Compound  Symmetry  System  Functional  Remark  Result
aqueous acid attack by H₃O⁺ on cluster-modeled SiO₂ (Si(OH)₃-OSiH₃) with hydrolytic Si-O bond rupture  -  1 further explicit water, etchant at 1 mol/L, associative path  r2SCAN-D4/SMD//B3LYP-D4  this method missed its lab check; the change with temperature is unreliable; with so few waters the separated reactants lie too high, so the etchant seems too reactive  base-10 logarithm of the per-bond Eyring rate in s⁻¹ at 80 °C and an etchant concentration of 1 mol L⁻¹ -0.3; base-10 logarithm of the per-bond Eyring rate in s⁻¹ at 160 °C and an etchant concentration of 1 mol L⁻¹ 0.7
reaction cyclo[CH(SiH2)CHCHCHCH]* → (Cp)* + SiH2* on Sc/Si-terminated ScSi(010) (axes c < a < b)  -  -  r2SCAN+rVV10//rev-vdW-DF2  the same calculation in rev-vdW-DF2 missed its lab check; the program warned about an electronic state  intrinsic activation energy of the surface step, from the adsorbed reactant 0.33 eV
amorphous Si3N4 with 4.3 NH2 and 4.3 NH per nm²  -  F atom (in F3Si; bonded to Si; one of 3 alike) of reacted SiF4 (split into F3Si (on N) and F (on Si)), coverage 0.86 per nm²  r2SCAN ΔSCF on r2SCAN+rVV10 geometries  its lab check passed, but had no case like this; one small patch, and a learned potential made the glass; the surface is metastable, as it has a lower form; other products may be lower  EB(F 1s) (adsorbate-free surface E_vac = 0, calibrated to one experimental line) 691.21 eV
gaseous Ir(acac)(C4H6)  -  name: (acetylacetonato)(butadiene)iridium  ωB97M-V without VV10//ωB97X-D3(BJ)  -  permanent dipole moment 2.05 D
bare monoclinic HfO2(001)  -  ordered monolayer of the thiol C2H6S (R-SH → RS* + H*, R = ethyl, H* on a surface anion), 3.79 molecules per nm², 1 per cell  rev-vdW-DF2  not checked against measurements  reaction energy per molecule relative to the uncoated surface and gas-phase molecules (negative = favorable) -1.56 eV; energy change per unit area on reaction of the gas with the uncoated surface (negative if energy is released) -5.9 eV/nm²
reaction [Mn(NH₃)₃(H₂O)₃]²⁺ ⇌ [Mn(NH₃)₃(OH)(H₂O)]⁺ + H₂O + H⁺ in aqueous solution  -  -  ωB97M-V/SMD//B3LYP-D4 with no outer waters and a literature proton hydration energy  this method missed its lab check; the method's mean absolute error on like measurements is 4.1 log units  −log₁₀ Ka (T = 25 °C) 10.3; standard free energy of reaction (ΔG°_r, 25 °C) 58.7 kJ/mol
Ru(acac)2(CO)2 adsorbed on Ru(0001) precovered with 3.8 NH per nm²  -  1.59 nm² cell, acac: acetylacetonate  rev-vdW-DF2  -  shortest bond from adsorbate Ru to surface Ru 2.96 Å; shortest interfacial C–Ru bond, adsorbate C to surface Ru 2.06 Å; shortest interfacial O–Ru bond, adsorbate O to surface Ru 2.10 Å; longest C–C bond in the adsorbed species 1.52 Å; longest Ru–O bond in the adsorbed species 2.18 Å; longest C–O bond in the adsorbed species 1.41 Å
gas-phase dissociation P(OMe)3 → P(OMe)2 + OCH3  -  -  PBE0-D3(BJ)//ωB97X-D3(BJ)  not checked against measurements  D_0 3.71 eV
dissociation of surface-bound cyclo[CH(SiCl₂)CHCHCHCH] into cyclo[CH(SiCl)CHCHCHCH]* and Cl* on Mo₃Si(110) terminated by Si  -  -  harmonic transition-state theory on r2SCAN+rVV10//rev-vdW-DF2  the same calculation in rev-vdW-DF2 missed its lab check on barriers  base-10 logarithm of the forward reaction rate constant in s⁻¹ at 200 °C 6.4; base-10 logarithm of the forward reaction rate constant in s⁻¹ at 300 °C 7.5; base-10 logarithm of the forward reaction rate constant in s⁻¹ at 400 °C 8.3; log10 kb (s⁻¹ per site, unit coverages) at 300 °C 10.3
gas-phase reaction Co(acac)2 + H2 → CoH(acac) + Hacac  -  acac: acetylacetonato  ωB97M(2)//PBE0-D3(BJ)  not checked against measurements; the saddle lies below the separated products; oxidative addition wasn't searched  one-step enthalpic barrier at 298 K, measured from the isolated reactants 132.8 kJ/mol
Sn in place of one Ni atom 0.5 Å below the Ni/Si-terminated NiSi(111) surface  -  axes b < a < c  r2SCAN+rVV10 on rescaled rev-vdW-DF2 geometries  the same calculation in rev-vdW-DF2 missed its lab check on pure metals; a host atom moved far off its site  substitution energy (Sn taken from solid α-Sn, Ni returned to ferromagnetic solid Ni) 0.70 eV
Ag in place of one Ru atom 1.3 Å below the Al-terminated RuAl(100) surface  -  -  rev-vdW-DF2  -  h_Ag above the clean-surface top atomic plane -1.31 Å; distance of Ag from the ideal lattice position 0.05 Å; shortest Ag–Al distance 2.65 Å; shortest Ag–Ru distance 2.92 Å; Bader net atomic charge Q(Ag) -1.07 e; maximum atomic displacement d_max in the host 0.17 Å
dissociative attachment process e + CH₂ClI → I + CH₂Cl⁻ in the gas phase  -  -  ωB97M-V//ωB97X-D3(BJ)  not checked against measurements  thermodynamic threshold energy at 0 K 1.36 eV
I⁻ formation from gas-phase CaI by electron attachment with loss of atomic Ca  -  -  CCSD(T)//ωB97X-D3(BJ)  not checked against measurements  thermodynamic threshold energy at 0 K -0.27 eV
adsorbate-free CoSi₂(111) cut to expose an intact Si-Co-Si sandwich layer  -  Al atom (bonded to 2 C and Cl, and to Co of the surface) of intact adsorbed AlMe2Cl, coverage 0.91 per nm²  RPBE ΔSCF on r2SCAN+rVV10 geometries  not checked against measurements; at best metastable, as a reacted form is lower  Al 2p3/2 core-level shift with respect to Al bound to 2 C and Cl in gaseous dimethylaluminum chloride, after addition of the adsorbate-free surface work function -2.75 eV
amorphous In-Zn oxide (In:Zn = 5:1)  -  In atom (bonded to 5 O; 2.44 Å from the defect) at interstitial H (charge +1; as a hydroxyl; nearest metals In at 2.4 Å, In at 2.5 Å, In at 2.6 Å, In at 2.8 Å and In at 3.3 Å)  DFT (r2SCAN)  not checked against measurements; a learned potential made the glass; without the cell's charged background, about 0.2 eV higher per unit of positive charge; with the core hole its sign may differ  In 1s BE shift (initial state only) vs. mean In BE of the defect-free film 0.26 eV; ΔEB(In 1s, initial state) with respect to the same site in the defect-free cell 0.20 eV
Mo(110)-(2×1) with 0.5 ML of O in threefold hollow sites  -  Cl atom (bonded to 3 Mo of the surface) of reacted BCl3 (split into BCl2 (on Mo and O) and Cl (on Mo)), coverage 0.89 per nm²  RPBE ΔSCF on r2SCAN+rVV10 geometries  its lab check passed, but had no case like this; other products may be lower  binding energy of the Cl 2p3/2 photoemission line (zero at the Fermi level, calibrated using one measured line) 198.98 eV
Si-substituted ZnO (P63mc, Zn-site dopant fraction 2.08%, dopant density 8.8×10²⁰ cm⁻³)  -  periodic array of neutral dopants, at the undoped r2SCAN lattice  DFT (r2SCAN)  the same calculation in HSE06 missed its lab check  [m_opt(SOC) − m_opt(no SOC)]/m_opt(no SOC) for the rigid-band pristine host with the same number of electrons 0.0 %
a-InGaZnO₄ (cooling rate 270 K/ps)  -  O atom (neighbours Ga at 1.82 Å (which has 4 O), Zn at 1.88 Å (4 O), Zn at 2.14 Å (4 O), In at 2.26 Å (5 O); 2.81 Å from the defect) at an O vacancy holding two H (charge 0; as two H on metals; the missing O was bonded to 2 In and 1 Ga; nearest metals Ga at 1.8 Å, In at 2.3 Å, Zn at 2.8 Å, In at 2.9 Å and Zn at 3.5 Å)  DFT (r2SCAN)  not checked against measurements; a learned potential made the glass; includes a lasting rearrangement of the glass; with the core hole its sign may differ  O 1s BE shift (initial state only) vs. mean O BE of the defect-free film 0.34 eV; ΔEB(O 1s, initial state) with respect to the same site in the defect-free cell -0.51 eV
bare W(110)  -  O atom (in C8H10O2Ru; bonded to C, and to 2 W of the surface) of the adsorbed product of the step Ru(dmbd)(CO)3 → Ru(dmbd)(CO)2* + CO* (dmbd = 2,3-dimethylbutadiene), coverage 0.88 per nm²  PBEsol ΔSCF on r2SCAN+rVV10 geometries  its lab check passed, but had no case like this; the product may have lower forms  binding energy of the O 1s photoemission line (zero at the Fermi level, calibrated using one measured line) 531.67 eV
Ru/o-Hf₀.₅Zr₀.₅O₂/Ru stack in short circuit ((111)-oriented Pca2_1 film, (0001)-oriented metal)  -  10 cation planes thick, ordered alloy, hcp Ru strained to fit the film, abrupt single-domain model, polarization counted from cubic fluorite  LDA on r2SCAN+rVV10 geometries  the same calculation in HSE06 missed its lab check  electron barrier height for polarization directed away from the interface 1.52 eV; Φn (P pointing toward the interface) 1.72 eV; p-type Schottky barrier with polarisation pointing away from the interface 2.45 eV; φBp at the interface where P points from the film into the electrode 2.25 eV
amorphous InGaO_x (In/Ga = 2/1)  -  Ga atom (bonded to 4 O at 1.83 to 1.90 Å), defect-free, quenched sample 1  r2SCAN with semicore states  such values missed their lab check; a learned potential made the glass  C_Q(⁷¹Ga) -16.5 MHz
gaseous InMe2(OiPr)  -  name: isopropoxodimethylindium  ωB97M-V//ωB97X-D3(BJ)  -  In 5p character of the added electron's orbital in the geometry-optimised anion 43 %; In 5s character of the added electron's orbital in the geometry-optimised anion 23 %; C 2p character of the added electron's orbital in the geometry-optimised anion 12 %; H 1s character of the added electron's orbital in the geometry-optimised anion 5 %; O 2p character of the added electron's orbital in the geometry-optimised anion 5 %; fraction of the excess-electron orbital not spanned by the occupied free-atom shells at the anion equilibrium geometry 9 %
tetragonal zirconia  P4₂/nmc  tetragonal structure, in shear on (011) along [100], other stresses relaxed  DFT (PBEsol)  -  shear stress based on instantaneous area at a shear strain γ of 1.4% 0.97 GPa; shear stress based on instantaneous area at a shear strain γ of 2.4% 1.52 GPa; shear stress based on instantaneous area at a shear strain γ of 3% 1.72 GPa; shear stress based on instantaneous area at a shear strain γ of 3.5% 1.85 GPa; shear stress based on instantaneous area at a shear strain γ of 3.9% 1.85 GPa; shear stress based on instantaneous area at a shear strain γ of 4.4% 1.70 GPa